Simulation summary

Within r²SCAN+rVV10//rev-vdW-DF2, C2H5 adsorbed on Rh(100) (remark: the same calculation in rev-vdW-DF2 missed its lab check) is found to have a formation energy referenced to gas-phase CH4 and H2 of 0.78 eV.

CHC(CF3)O on the (100) surface of iridium was studied in rev-vdW-DF2 (remark: this method missed its lab check), where its formation energy (gas-phase reference states: CH4, H2O, HF, H2) equals 4.05 eV.